First-principles data

Solute Cu atoms in iridium monosilicide (space group Pnma) (chemical-potential range limited by precipitation of the pure elements or by vacancies forming spontaneously, without other compounds as competing phases) was studied in optB86b-vdW on r2SCAN geometries (remark: not checked against measurements), where its equilibrium activation energy for diffusion by the interstitial mechanism, relative to its most stable site (Ir-rich limit) equals 1.96 eV and its equilibrium activation energy for diffusion by the interstitial mechanism, relative to its most stable site (Si-rich limit) equals 3.26 eV.
wurtzite-type GaN with beryllium substituted on 25% and germanium on 25% of the cation sites (zero pressure, one Ga24Be12Ge12N48 SQS) was studied in r2SCAN+rVV10, where its mean Bader net atomic charge on gallium equals 1.66 e, its mean Bader net atomic charge on beryllium equals 1.73 e, its mean Bader net atomic charge on germanium equals 2.06 e and its mean Bader net atomic charge on nitrogen equals -1.78 e.
Cleavage on the (311) plane of C (space group Fd-3m) (cut between atomic planes 0.80 Å apart) was studied in r2SCAN, where its tensile stress across the cleavage plane when rigidly opened by 0.15 Å equals 95.6 GPa, its tensile stress across the cleavage plane when rigidly opened by 0.3 Å equals 153.1 GPa, its tensile stress across the cleavage plane when rigidly opened by 0.45 Å equals 182.0 GPa, its tensile stress across the cleavage plane when rigidly opened by 0.55 Å equals 189.1 GPa, its tensile stress across the cleavage plane when rigidly opened by 0.6 Å equals 187.8 GPa and its tensile stress across the cleavage plane when rigidly opened by 0.8 Å equals 127.4 GPa.
*BH3 → *BH2 + *H over Pt(111) was studied in harmonic transition-state theory on optB88-vdW//rev-vdW-DF2 (remark: the same calculation in rev-vdW-DF2 missed its lab check on barriers; the saddle is mainly another motion than the bond's breaking; further bonds break past the saddle), where its base-10 logarithm of the forward reaction rate constant in s⁻¹ at 200 °C equals 13.0, its base-10 logarithm of the forward reaction rate constant in s⁻¹ at 300 °C equals 13.1, its base-10 logarithm of the forward reaction rate constant in s⁻¹ at 400 °C equals 13.1, its 300 °C reverse rate constant per site at unit coverages, log10(k/s⁻¹) equals 11.1 and its log10 of the probability of reaction per surface impingement from the gas at 300 °C equals 0.0.
Within RPBE on r2SCAN+rVV10 geometries, single W atom on suspended single-layer 1T-HfS2 with one V_S in the top face (remark: not checked against measurements; assumes that the spin changes freely) is found to have an energy barrier for passing through the monolayer from its lowest-energy site of 2.12 eV.
Within r2SCAN on HSE06 geometries, a sulfur–hydrogen defect pair (S_{N}–H_{i}) in boron nitride (space group F-43m) (charge +1, spin 1/2, about Cs symmetry, nucleus: B with 3 N at 1.52 to 1.54 Å and 1 S at 1.78 Å, 2.57 Å from the atom with the most spin) (remark: this charge is never the stable one; in a test radical the isotropic part was over 25% off the all-electron value) is found to have a ¹¹B isotropic HFCC of 18.7 MHz and an axial part b of the boron-11 hyperfine tensor (where A∥ = a + 2b) of 2.03 MHz.
Within r2SCAN+rVV10, a Pt atom (bonded to 8 C) of intact adsorbed Pt(MeCp)Me3 on clean (-111)-oriented monoclinic HfO2 surface (adsorbate coverage of 0.76 per nm²) is found to have a min. Pt-C bond distance of 2.05 Å, a longest Pt–C bond length of 2.34 Å and a height along the surface normal, measured from the adsorbate-free slab's topmost heavy atom of 2.9 Å.
Vanadium on the gallium site in beta-gallium(III) oxide (octahedral Ga position, defect charge +2, N_defect = 1 x 10^20 cm^-3, carrier scattering of phonons omitted) was studied in HSE06 (partly with r2SCAN force constants) + T-matrix and Boltzmann transport (remark: the same calculation in r2SCAN missed its lab check on dopants that give free carriers; the defect's scattering is probably a little low; the change in the bonds probably reaches beyond the atoms calculated), where its average inverse relaxation time for phonon-defect scattering at 1.5 THz (force-constant change ΔK only) equals 9.3 ns⁻¹, its average inverse relaxation time for phonon-defect scattering at 2 THz (force-constant change ΔK only) equals 46 ns⁻¹, its average inverse relaxation time for phonon-defect scattering at 3 THz (force-constant change ΔK only) equals 150 ns⁻¹, its average inverse relaxation time for phonon-defect scattering at 4 THz (force-constant change ΔK only) equals 95 ns⁻¹ and its average inverse relaxation time for phonon-defect scattering at 6 THz (force-constant change ΔK only) equals 70 ns⁻¹.
Within LAK on r2SCAN geometries, an O atom (bonded to 2 Ga and 1 Zn; 2.95 Å from the defect) at an O vacancy (charge 0; the missing O was bonded to 2 Ga and 1 Zn; nearest metals Ga at 1.5 Å, Ga at 1.7 Å, Zn at 2.6 Å, Zn at 3.2 Å and Ga at 3.6 Å) in a-GaZnO (Ga:Zn = 2:1) (remark: such values missed their lab check; a learned potential made the glass) is found to have a NQCC C_Q for ¹⁷O of 5.61 MHz.
Within r2SCAN on r2SCAN+rVV10 geometries, an O atom (in HO2; bonded to O, and to Si of the surface) of the adsorbed product of the step NH2* + H2O2 → OOH* + NH3 on amorphous Si2N2O surface bearing 1.7 NH2, 3.4 OH and 3.4 NH nm⁻² (adsorbate coverage of 0.85 per nm²) (remark: one small patch, and a learned potential made the glass; the surface is metastable, as it has a lower form; the product may have lower forms) is found to have a net Bader charge of the oxygen atom in the ground state of -0.83 e.
gaseous SO3 (name: sulfur trioxide) was studied in binary-encounter-Bethe (BEB) theory on G0W0 levels//ωB97X-D3(BJ) (remark: not checked against measurements), where its ⟨σ_ion v⟩ for Maxwellian electrons at kT_e = 2 eV equals 2.7e-17 m³/s, its ⟨σ_ion v⟩ for Maxwellian electrons at kT_e = 3 eV equals 3.9e-16 m³/s, its ⟨σ_ion v⟩ for Maxwellian electrons at kT_e = 5 eV equals 4.1e-15 m³/s and its ⟨σ_ion v⟩ for Maxwellian electrons at kT_e = 10 eV equals 3e-14 m³/s.
Within HSE06 ΔSCF on r2SCAN geometries, a nitrogen–vacancy defect pair (N_{P}–Vac_{P}) in indium phosphide (charge +1, atom: P with 4 In at 2.54 to 2.60 Å, 4.1 Å from the defect) (remark: such values missed their lab check, which had only other elements; one k-point can split like atoms by about 0.3 eV) is found to have a P 2p core-level shift relative to the perfect crystal of 0.42 eV.
gaseous Hf(MeCp) (name: (methylcyclopentadienyl)hafnium) was studied in binary-encounter-Bethe (BEB) theory on Hartree-Fock orbitals with an ωB97M-V threshold (remark: not checked against measurements; its ionization threshold is unsure), where its electron-impact TICS at 8 eV equals 1.81 Å², its electron-impact TICS at 10 eV equals 3.55 Å² and its electron-impact TICS at 12 eV equals 5.39 Å².
Within ωB97M-V/SMD//B3LYP-D4, the third intermediate in the aqueous cleavage of the Si-N bond of SiF3-NHSiH3 (a cluster model of silicon nitride) by F⁻ (2 further explicit waters, etchant at 1 mol/L, associative path; at this point: adduct) is found to have a Wiberg bond order between the central Si and the leaving N of 0.39, an IAO charge on the central Si atom of 1.97 e, a charge of the departing N atom in the intrinsic atomic orbital basis of -0.94 e and a Wiberg bond order (WBO) of the new silicon–oxygen bond of 0.55.
Within HSE06 on r2SCAN geometries, an O atom (bonded to 2 In and 1 Ga; 3.70 Å from the defect) at interstitial H (charge -1; as H on metal; nearest metals Zn at 1.6 Å, Ga at 1.8 Å, Ga at 2.6 Å, Ga at 3.2 Å and In at 3.2 Å) in amorphous In-Ga-Zn-O (In:Ga:Zn = 1:2:1) (remark: such values missed their lab check; a learned potential made the glass; usually not the lowest form at this charge; includes a lasting rearrangement of the glass) is found to have a NQCC C_Q for ¹⁷O of 5.42 MHz.
Within HSE06 ΔSCF on r2SCAN+rVV10 geometries, a C atom (bonded to 2 H, C and Zn; one of 2 alike) of intact adsorbed ZnEt2 on amorphous InGaZnO4 with 6.9 OH per nm² (coverage 0.43 per nm²) (remark: its lab check passed, but had no case like this; one small patch, and a learned potential made the glass; the surface is metastable, as it has a lower form) is found to have a C 1s binding energy (referenced to the vacuum level of the adsorbate-free surface, calibrated to one measured line) of 288.27 eV.
Within r2SCAN, a freestanding 0.81-nm-diameter nanowire oriented along the [010] direction of dinickel silicide (space group Pnma) (18 atoms per unit cell, composition Ni12Si6, T = 300 K, transport along the wire axis) (remark: not checked against measurements; partly reconstructed from the ideal cut) is found to have a ballistic conductance for a Fermi level shift of -0.2 eV of 4.49 G₀, a ballistic conductance for a Fermi level shift of -0.1 eV of 4.26 G₀, a ballistic conductance for a Fermi level shift of +0.1 eV of 4.53 G₀ and a ballistic conductance for a Fermi level shift of +0.2 eV of 4.09 G₀.
A carbon–zirconium defect pair (C_{N}–Zr_{Al}) in aluminum nitride (most stable configuration of each charge state) was studied in r2SCAN (remark: not checked against measurements), where its ε(+/0) − Ev equals 0.67 eV, its dε(+1/0)/dP, referenced to the VBM equals 2 meV/GPa and its linear pressure coefficient of E_CBM − ε(+1/0) equals 41 meV/GPa.
An O atom (bonded to 3 Ga and 1 Zn; 2.73 Å from the defect) at interstitial H (charge -1; as H on metal; nearest metals Ga at 1.6 Å, Zn at 2.0 Å, Ga at 3.1 Å, Zn at 3.1 Å and Zn at 3.2 Å) in a-GaZnO (Ga:Zn = 5:1) was studied in LAK on r2SCAN geometries (remark: such values missed their lab check; a learned potential made the glass; usually not the lowest form at this charge; includes a lasting rearrangement of the glass), where its NQCC C_Q for ¹⁷O equals 1.88 MHz.
Within PBEsol on HSE06 geometries, a complex of gallium on the silicon site and vanadium on the silicon site in 4H-silicon carbide (space group P6_3mc) (4H polytype, charge -1, spin 1/2, on the hexagonal site of Si and the quasi-cubic site of Si, about Cs symmetry, nucleus: V with 4 C at 1.92 to 1.98 Å, part of the defect and with the most spin) is found to have a ∫(ρ↑ − ρ↓) dV over the atom's Voronoi cell of 0.907 electrons.
A surface Ta atom (bonded to H and 10 Ta, and to C and Al of the adsorbate; 0.1 Å above the adsorbate-free surface's top heavy atom) beside reacted AlMe2Cl (split into C2H5Al (on Ta), H (on Ta) and Cl (on Ta)) on uncovered (110) face of tantalum (adsorbate coverage of 0.81 per nm²) was studied in r2SCAN on r2SCAN+rVV10 geometries (remark: other products may be lower), where its net Bader charge of the tantalum atom in the ground state equals 0.34 e and its final-state partial charge on Ta from Bader analysis, including the charge of the core hole equals -0.45 e.
Within rev-vdW-DF2, the reaction Al(N(CH3)2)2I* → Al(N(CH3)2)I* + N(CH3)2* on Al-terminated D023-ZrAl3(110) is found to have a r(Al···N) of the scissile bond in the transition structure of 2.89 Å, a ν‡ (magnitude of the imaginary frequency, fixed slab) of 147 cm^-1, a net atomic Bader charges summed over the adsorbate in the transition state of -1.41 e and a ΔZPE‡ (forward) of -0.05 eV.
interstitial H near the interface of amorphous Al2O3 on monolayer MoS2 (0.1 Å into the monolayer MoS2 from interface 2, bonded to 1 O at charge +1, bonded to 1 Al at charge -1) was studied in HSE06+D3(BJ) (remark: one site in one model; one charge is only metastable; includes a wider rearrangement of the stack; not converged with the cell's size; this method missed its lab check; includes rebonding), where its vertical level for charge -1 → 0 above the VBM of monolayer MoS2 equals 0.28 eV, its ionic relaxation energy in charge state 0 after a vertical transition from charge state -1 equals 2.72 eV and its mass-weighted structural difference between the equilibrium geometries in charge states 0 and -1 equals 11.9 amu^½ Å.
Within ωB97M-V/SMD//B3LYP-D4, TS2 for cleavage of the Ti–O bond of the TiO2 model cluster Ti(OH)3-OTi(OH)3 by HF in water (3 further explicit waters, etchant at 1 mol/L, a path on which the metal first binds the new group; at this point: Ti-O breaks) is found to have a Wiberg bond order between the central Ti and the leaving O of 0.07, an IAO charge on the central Ti atom of 1.42 e and a charge of the departing O atom in the intrinsic atomic orbital basis of -0.70 e.
a regular As-As bond with added H and F near the interface of Al2O3 on As-terminated In0.5Ga0.5As(001) (1.2 Å below the upper Al2O3/As-terminated In0.5Ga0.5As(001) interface (interface 1), in the In0.5Ga0.5As) was studied in TASK (remark: one site in one model; one charge is only metastable; the defect moves or rebonds away from this site; includes a wider rearrangement of the stack; the same calculation in HSE06 missed its lab check), where its thermodynamic charge transition level ε(+2/+1) referenced to the In0.5Ga0.5As valence band maximum equals -0.79 eV.
Within r2SCAN, a silicon–vacancy defect pair (Si_{Ga}–Vac_{As}) in gallium arsenide (most stable configuration of each charge state) is found to have a defect relaxation volume for q = 0 of -16.9 Å^3, a min. slope of formation energy vs. (001) biaxial tensile strain across orientational variants of the defect, charge 0 of 42 meV/%, a maximum dE_f/dε over defect orientations for biaxial tensile strain in the (001) plane, charge state 0 of 178 meV/%, a lowest slope of formation energy vs. tensile strain among defect orientations, uniaxial stress along [110], charge 0 of -6 meV/% and a highest slope of formation energy vs. tensile strain among defect orientations, uniaxial stress along [110], charge 0 of 160 meV/%.
The band of the bend of OH bonded to Si (mixed with the motion of the slab's own bonds; the lower in wavenumber of 2 such; one mode per cell) at the reacting site before the step O-H* + SiCl4 → O-SiCl3* + HCl on amorphous SiO2 with 4.1 OH per nm² (1.5 nm² cell) was studied in PBEsol (remark: not checked against measurements; one small patch, and a learned potential made the glass; less sure, as it couples to atoms that were held; rough, from few k-points), where its in-plane infrared intensity Ix + Iy per cell equals 380 km/mol.
AlN with dual cation substitution by Mg (8.33%) and Si (8.33%) in the layered-hexagonal (h-BN-type) phase, layers held planar (epitaxial constraint: wurtzite-phase (0001), biaxial strain 0%, single quasirandom configuration, Al40Mg4Si4N48) was studied in LDA (remark: not checked against measurements), where its relative energy with respect to the wurtzite film equals 387.7 meV per formula unit.
Within PBEsol, TiAl (space group P4/mmm) (L10 structure, in uniaxial strain normal to (100), lateral lattice held) (remark: past the first instability in r2SCAN) is found to have a true tensile stress at 21% strain of 23.3 GPa, a true tensile stress at 24% strain of 24.1 GPa, a true tensile stress at 27% strain of 24.4 GPa, a true tensile stress at 30% strain of 24.3 GPa, a true tensile stress at 33% strain of 24.0 GPa and a true tensile stress at 36% strain of 23.5 GPa.
Within r2SCAN+rVV10, a 3-atom Zn cluster on the bare GaN(10-10) surface (minimum-energy configuration found, non-reacted with the surface) (remark: this method missed its lab check; the flat form isn't level) is found to have an energy gain per atom on clustering of isolated adatoms (positive if clustering is favourable) of 0.04 eV, an energy to remove one atom from the cluster as an isolated adatom of 0.17 eV, a per-atom energy with the bulk metal as zero of 0.44 eV and an average binding energy per atom of the supported cluster, free-atom reference (positive = bound) of 1.24 eV.
Within r2SCAN+rVV10, one Re atom on free-standing monolayer 1H-MoS2 with Re in place of one Mo (remark: this method missed its lab check; a lower state that displaces an atom of the sheet isn't counted) is found to have an adsorption energy at the most stable site, relative to the isolated atom (positive = bound) of 4.09 eV, a lowest-energy-site energy with respect to bulk rhenium of 3.87 eV and an energy change from an adatom on the pristine sheet to the most stable site of -2.40 eV.
A Ga atom (bonded to 4 O; 3.23 Å from the defect) at an O vacancy holding two H (charge 0; as two H on metals; the missing O was bonded to 3 In and 1 Zn; nearest metals In at 2.0 Å, Zn at 2.1 Å, In at 2.2 Å, In at 2.3 Å and Zn at 3.6 Å) in amorphous In-Ga-Zn-O (In:Ga:Zn = 2:1:2) was studied in HSE06 on r2SCAN geometries (remark: such values missed their lab check; a learned potential made the glass), where its C_Q(⁷¹Ga) equals -12.7 MHz.